First-principles data

| compound | symmetry | system | experiment | functional | computed band gap Eg [eV] |
|---|---|---|---|---|---|
| ScPt2Pb | Cmcm | - | - | HSE03 | 0.00 |
| cubic Co1 Ru1 V6 | Pm-3 | - | - | LDA | 0.00 |
| C2I4O2Pt2 | C2/c | -2.25% biaxial strain in the (001) plane, other dimensions held | - | optB88-vdW | 1.49 |
| tetragonal Sb4 Sc5 Se1 | I4/m | - | - | SOGGA | 0.00 |
| InAl5P5Sb | Cm | - | - | AM05 | 0.79 |
| monoclinic Se1 Te5 Y4 | C2/m | in the Y4STe5 lattice | - | r2SCAN | 0.00 |
| orthorhombic Hg2 Mg1 Te5 Zn2 | C222 | - | - | M06-HF | 5.81 |
| monoclinic Pb5 S6 Sn1 | P2/m | under an applied pressure of 3 GPa | - | HSE06 | 0.27 |
| trigonal Pt1 Sn2 Te8 W1 | P3m1 | - | - | HSE06 | 0.00 |
| cubic Au1 Ba2 O6 Y1 | Fm-3m | - | - | HSE06 | 3.33 |
| tetragonal Ca3 Ga1 | P4/mmm | - | - | MS-B86bl | 0.00 |
| B2 TiRu | Pm-3m | -1% uniaxial strain along [111] | unstrained TiRu (B2, Pm-3m): band gap = 0 eV (a metal, no gap) | WC | 0.00 |
| triclinic C14H12O8S4 | P-1 | +3.6% strain along the [100] axis, no transverse cell relaxation | - | GW (G0W0@r2SCAN) | 3.10 |
| Sc3PTe2 | C2/c | - | - | rMS-RPBEl | 0.00 |
| orthorhombic Br4 Mn1 Rb2 | Fmmm | [001] axis strained uniaxially by -1% | - | r2SCAN | 3.36 |
| rhombohedral C2 Ca1 Ge1 O6 | R-3 | in the CaSnC2O6 lattice | - | HSE06 | 5.02 |